According to DFT-r2SCAN, monoclinic LiP (space group P21/c, no. 14) has a density of 2.01 g cm⁻³, an energy above the lowest-energy combination of other phases of -8 meV per atom and a cohesive energy per atom of 3.09 eV atom⁻¹. As measured, it has a density of 2.022 g/cm³ (LiAs type, single crystal, X-ray density, X-ray diffraction).
At the rev-vdW-DF2 level, triclinic Pb7PtI16 (space group P-1, no. 2) shows a density of 6.07 g cm⁻³ and an energy above the lowest-energy combination of other phases of 35 meV per atom.
At the DFT-r2SCAN level, NiBe (space group Pm-3m) shows a density of 6.48 g cm⁻³, an energy above the lowest-energy combination of other phases of -81 meV per atom, a cohesive energy per atom of 4.69 eV atom⁻¹ and a total DOS at the Fermi energy of 0.53 per eV per atom. As measured, NiBe (Pm-3m) has a density of 6.25 g/cm³ (B2).
According to DFT-r2SCAN, tetragonal SrHF (space group P4/nmm, no. 129) has a density of 3.62 g cm⁻³, an energy above the lowest-energy combination of other phases of 15 meV per atom and a cohesive energy per atom of 4.11 eV atom⁻¹.
According to DFT-r2SCAN, Zr4NbTe4 (space group I4/m) has a density of 7.18 g cm⁻³, an energy above the lowest-energy combination of other phases of -2 meV per atom, a cohesive energy per atom of 5.18 eV atom⁻¹ and a total DOS at the Fermi energy of 0.46 per eV per atom.
At the DFT-r2SCAN level, monoclinic BaLaCuO4 (space group C2/m, no. 12) shows a density of 6.86 g cm⁻³, an energy above the lowest-energy combination of other phases of 3 meV per atom and a cohesive energy per atom of 5.48 eV atom⁻¹.
According to DFT-r2SCAN, SrIF (space group P4/nmm) has a density of 4.66 g cm⁻³, an energy above the lowest-energy combination of other phases of -47 meV per atom and a cohesive energy per atom of 4.45 eV atom⁻¹.
At the DFT-r2SCAN level, KPdGe (space group P4/nmm) shows a density of 4.74 g cm⁻³, an energy above the lowest-energy combination of other phases of 11 meV per atom, a cohesive energy per atom of 3.32 eV atom⁻¹ and a total DOS at the Fermi energy of 0.33 per eV per atom.